Computed values

1. Al3CuNi (P3m1, #156), Cd dopant on an Al site (Cd_Al) (next to 6 Al, 2 Cu and 3 Ni), 1/18 substitution: PET-OMAD-S (machine-learned potential) substitution energy 0.8 eV
2. Hf2SSe3 (P3m1, #156), I dopant on a S site (I_S), 1/4 substitution: LDA (remark: doubtful: it includes the strain energy of another functional's geometry) substitution energy 0.6 eV